First-principles data

- cadmium chloride (CdCl2) (space group No. 166): PBE+D3(BJ) formation energy -1.18 eV/atom; vs experimental value: formation enthalpy = -391.5 kJ/mol (298 K)
- Nb2CSb MAX phase: r2SCAN formation energy -0.51 eV/atom
- YCoGa5 (space group P4/mmm): PBEsol (remark: doubtful: it includes the strain energy of another functional's geometry) formation energy -0.50 eV/atom
- PtSeTe (space group No. 156): PBE+D3(BJ) formation energy -0.38 eV/atom
- titanium vanadium oxide (TiVO4) (space group No. 119), F222 before optimization: WC (remark: doubtful: it includes the strain energy of another functional's geometry) formation energy -2.83 eV/atom
- ordered SnS0.5Se0.5 (space group No. 166): PBEsol formation energy -0.45 eV/atom
- Ta2SiS (space group No. 38): PBE formation energy -0.21 eV/atom
- CdZn4O5 (space group I-4m2): SevenNet-0 (machine-learned potential) formation energy -1.37 eV/atom
- Ge3SnTi2O9 (space group No. 123): r2SCAN (remark: doubtful: it includes the strain energy of another functional's geometry) formation energy -1.79 eV/atom
- Al3N2P (space group No. 156): r2SCAN (remark: doubtful: it includes the strain energy of another functional's geometry) formation energy -1.03 eV/atom
- V3WO8 (space group Cmmm): r2SCAN formation energy -2.60 eV/atom
- D022 TiAl3 (space group No. 139): PBE (remark: doubtful: it includes the strain energy of another functional's geometry) formation energy -0.40 eV/atom; vs experimental value: formation enthalpy = -35 kcal/mol (298 K)
- Al4N3P (space group P3m1): PBE (remark: doubtful: it includes the strain energy of another functional's geometry) formation energy -0.92 eV/atom
- RuAg2 intermetallic (space group No. 225): LAK (remark: doubtful: it includes the strain energy of another functional's geometry) formation energy 0.89 eV/atom
- In4AlN3P2 (space group No. 160): PET-OMat-S (machine-learned potential) formation energy -0.07 eV/atom
- HgZnS2 (space group P3m1): SevenNet-0 (machine-learned potential) formation energy -0.43 eV/atom
- GaAlN2 (space group P3m1): PBE (remark: doubtful: it includes the strain energy of another functional's geometry) formation energy -0.93 eV/atom
- LaCaAlTiO6 (space group No. 216): SevenNet-0 (machine-learned potential) formation energy -3.23 eV/atom
- Sn2PbSi5 (space group Cm): PBE formation energy 0.24 eV/atom
- 10H-ZnS (space group No. 186), starting from P63mc structure 1: RPBE (remark: doubtful: it includes the strain energy of another functional's geometry) formation energy -0.75 eV/atom; vs experimental value: ZnS (sphalerite, F-43m): formation enthalpy = -205.98 kJ/mol (298.15 K)
- LaAs3O8 (space group No. 8): LDA (remark: doubtful: it includes the strain energy of another functional's geometry) formation energy -1.72 eV/atom
- ScRh6C2Te2 (space group No. 6): PBEsol formation energy -0.03 eV/atom
- potassium cobalt nickel oxide (K2CoNiO4) (space group No. 164): PBEsol (remark: doubtful: it includes the strain energy of another functional's geometry) formation energy -1.11 eV/atom
- HgPNI2 (space group No. 38): LDA formation energy -0.02 eV/atom